DFT results

According to HSE06@PBE, orthorhombic Zr3GeO8 (Pmmm, no. 47) (under uniaxial strain of +2% in the [010] direction) has a theoretical min. direct gap of 3.027 eV.
At the PBE level, tetragonal HfZr2GeO8 (P-4m2, no. 115) shows a theoretical min. direct gap of 1.005 eV.
According to B3PW91, trigonal PbCdSe2 (P3m1, no. 156) has a theoretical min. direct gap of 2.639 eV.
At the PBE0@PBE level, a 2D form of In5GaSe6 (strained -1.5% along both in-plane axes) shows a theoretical min. direct gap of 3.245 eV.
At the r²SCAN+D3(BJ) level, trigonal Sn2HfS6 (P-3m1, no. 164) ((0001) plane strained biaxially by -1%) shows a theoretical min. direct gap of 1.980 eV.
According to HSE06, trigonal Mg4As2O9 (P-3c1, no. 165) has a theoretical min. direct gap of 4.936 eV.
At the PBEsol level, trigonal Sc2GaN3 (P-3m1, no. 164) (constrained to the Sc2AlN3 lattice) shows a theoretical min. direct gap of 1.852 eV.
According to PBEsol, hexagonal lanthanum oxysulfide has a theoretical min. direct gap of 3.170 eV.